First-principles data

compound & case & method & remark & stable charge with the Fermi level at the VBM of Si [e] & stable charge with the Fermi level at the CBM of Si [e] \\
\hline
O vacancy with added H near the HfO2/Si(001) interface & located 6.5 Å into the amorphous HfO2 film from interface 1, the upper (001) silicon surface & HISS & one site in one model; shallow levels aren't counted; the passivant doesn't stay bonded at the defect; its depth differs with its charge & 3 & 1 \\
interstitial H near the interface of nitrided SiO2 on Si(110) & 9.4 Å on the Si side of interface 1, coordinated by 2 Si at charge +1 and by 1 Si at charge -1 & TASK & one site in one model; shallow levels aren't counted; its depth differs with its charge & 1 & -1 \\
a Si vacancy with added 3 H near the interface of Si3N4 on Si(001) & 1.2 Å into the Si from interface 1 & HSE06 & one site in one model; shallow levels aren't counted; a nearby site is lower; a lower state of another sort isn't counted; includes a wider rearrangement of the stack; its depth differs with its charge & 1 & -1 \\
Si vacancy with added H near the interface of HfO2/SiO2 on Si(001) & in the silicon, 3.0 Å away from interface 1 with SiO2, top (001) face & HISS & one site in one model; shallow levels aren't counted & 1 & -1 \\